Simulation summary

GGA-PBEsol run on La6Al2O (Fm-3m), -0.75% uniaxial strain along [110] finished: volume = 27.1 Å³/atom
rev-vdW-DF2 run on Cl3In2Na (C2/m) finished: volume = 29.0 Å³/atom
GGA-PBEsol run on Cs2LiTlCl6 (Fm-3m), +1% biaxial strain in the (001) plane finished: volume = 27.8 Å³/atom
r2SCAN+D3(BJ)-ATM run on BaLaN (P4/nmm) finished: volume = 31.6 Å³/atom
r2SCAN meta-GGA run on As2In5P2Sb (Cm) finished: volume = 28.6 Å³/atom
MS-PBEl run on AsSbY2 (P4/mmm) finished: volume = 27.4 Å³/atom
GGA-PBEsol run on Y2Fe2CSi2 (C2/m), at 1.5 GPa finished: volume = 14.8 Å³/atom
DFT-LDA run on SrIn2H2 (P-3m1) finished: volume = 17.9 Å³/atom
MACE-MPA-0 (machine-learned potential) run on Ta4ZnC2P (P-6m2) finished: volume = 13.8 Å³/atom
GGA-PBEsol run on antiperovskite AlCLa3 finished: volume = 27.0 Å³/atom
r2SCAN meta-GGA run on wolframite-type scandium tantalate, (010) in-plane biaxial strain of +1.5% finished: volume = 11.8 Å³/atom
HSE06 hybrid DFT run on OsPt4 (I4/m) finished: volume = 14.8 Å³/atom
GGA-PBEsol run on F6GaLiSn (P312) finished: volume = 13.2 Å³/atom
SCAN run on Mg2ZnAs2 (P3m1) finished: volume = 19.9 Å³/atom
PET-OMat-S (machine-learned potential) run on GeLaNPt (P4/nmm) finished: volume = 17.8 Å³/atom
r2SCAN+D3(BJ) run on Mg2OS (Pmmn), (001) in-plane biaxial strain of +1.6% finished: volume = 13.8 Å³/atom